First-principles data

Calculations on Cu2HgGeSe2Te2 (Fmm2) (+0.8% biaxial strain in the (010) plane) with r²SCAN yield a unit-cell parameter a of 8.546 Å, a b-axis length of 8.465 Å, a lattice parameter c of 11.58 Å, a theoretical density of 6.448 g/cm3, a mean nearest-neighbor separation of 2.513 Å and a shortest center-to-vertex distance in the Te coordination polyhedron of 2.565 Å.